DFT results

HSE run on interstitial H near the interface of SiO2 on 4H-SiC(11-20), 1.8 Å into the amorphous SiO2 from interface 1, bonded to 1 O at charge +1, bonded to 1 O at charge -1 (remark: one site in one model; a metastable level; the H stays a proton, with its electrons on the stack's own atoms; this method missed its lab check) finished: 0/-1 trap level above the valence band edge of 4H-SiC = 1.47 eV, E_CBM − ε(0/-1) in 4H-SiC = 1.66 eV, trap energy ET − EV for the 0/-1 transition, with respect to the a-SiO2 valence band = 3.84 eV, separation between the amorphous SiO2 conduction-band edge and the 0/-1 trap level, EC − Et = 3.63 eV